Computed values

We ran optB88-vdW//rev-vdW-DF2 on CHCHCCHCHCHO adsorbed on Rh(100) (remark: the same calculation in rev-vdW-DF2 missed its lab check) and found that its formation energy (against CH4(g), H2O(g) and H2(g)) is 5.03 eV.
When wurtzite AlN with Hf on 6.25% of the cation sites and compensating vacancies on 2.08% of the cation sites ((0001) film at +3% biaxial strain, one quasi-random Al44Hf3N48 cell, uniform polarization reversal through the layered hexagonal structure) is calculated with HSE06 on r2SCAN+rVV10 geometries (remark: not checked against measurements), the switching barrier is 164.3 meV per formula unit.
When C on O's site next to F on O's site in bixbyite In2O3 (Ia-3) (charge 0, spin 1/2, about C1 symmetry, nucleus: F with 2 In at 2.16 to 2.19 Å, part of the defect, 3.0 Å from the atom with the most spin) is calculated with PBEsol on HSE06 geometries (remark: this charge is never the stable one), the net spin on the atom (in its Voronoi cell) is 0.005 electrons.
We ran HSE06 on an iron interstitial defect in zinc-blende CdS and found that its distance from the Fe atom to its nearest neighbour, S (charge +2) is 2.40 Å and its distance from the Fe atom to its nearest neighbour, S (charge +1) is 2.28 Å.
When an O vacancy near the interface of SiO2 on Si(001) (model 3) (5.7 Å into the amorphous SiO2 from interface 1, total charge 0, reaction: Si-Si + NH3 → Si-NH2 + H-Si) is calculated with HSE06 + transition-state theory with a kT/h prefactor (remark: one path at one site in one model; an end point may not be fully relaxed; may include a change elsewhere in the stack; not checked against measurements), the log10 of the zero-point-corrected forward rate per second (at 125 °C) is 1.0, the log10 of the zero-point-corrected forward rate per second (at 400 °C) is 6.1, the log10 of the zero-point-corrected reverse rate per second (at 125 °C) is -15.8 and the log10 of the zero-point-corrected reverse rate per second (at 400 °C) is -3.9.
When a rhodium substitutional on hafnium in HfZrO4 (Pc, no. 7) (polar orthorhombic phase, Hf and Zr in alternate (001) planes, charge -2, spin 1/2, about C1 symmetry, nucleus: O with 1 Hf at 2.03 Å and 2 Zr at 2.03 to 2.12 Å, 2.83 Å from the atom with the most spin) is calculated with DD-PBE0 on HSE06 geometries, the isotropic ¹⁷O hyperfine coupling a is -10.9 MHz, the axial ¹⁷O hyperfine coupling b (A∥ = a + 2b) is -1.65 MHz, the quadrupole coupling eQVzz/h of ¹⁷O is 0.85 MHz and the net spin on the atom (in its Voronoi cell) is 0.014 electrons.
We ran r2SCAN+rVV10 on the etch step (*Br)(*P)InBr2 → the surface without it + InBr3(g) (InBr3 leaving; once the site has reacted with 3 Br2) on bare InP(110) surface (1.47 nm² surface cell) (remark: not checked against measurements; it's only for a move to another site) and found that its reaction energy (to the adsorbed products, before desorption) is -0.45 eV.
We ran optB86b-vdW on the AbBcA BaCcB to AbBcA CbAaC sliding transition in a bilayer of α-In2Se3-type In2S3 with the fourfold sides outward (anion sites in capitals, lowest plane first, at a biaxial strain of +2%) (remark: not checked against measurements; this method probably binds layers somewhat too strongly; a change to the β form may be easier than sliding) and found that its sliding barrier is 26.21 meV per unit cell and its sliding barrier per area is 1.930 meV/Å².